[r²SCAN+rVV10] Li1 Np3 Te8 Tl4 (space group R3̄m): E_form = -0.87 eV/atom
[DFT-r2SCAN] Ti4MoTe4 (space group I4/m): E_form = -0.74 eV/atom
[r²SCAN+rVV10] As6 La2 Sr3 U1 (space group C2/m): E_form = -1.44 eV/atom
[DFT-r2SCAN] Nb2Mn4Ga3C3 (space group C2/c): E_form = -0.30 eV/atom
[DFT-r2SCAN] huntite-type PrGa₃(BO₃)₄: E_form = -2.58 eV/atom
[DFT-r2SCAN] Mg6Au5Zn (space group Immm): E_form = -0.53 eV/atom
[r²SCAN+U] F6 Mn1 Rb4 (space group R3̄c): E_form = -2.94 eV/atom
[r²SCAN+U+rVV10] RbTlWCl6 (space group P-31c): E_form = -1.33 eV/atom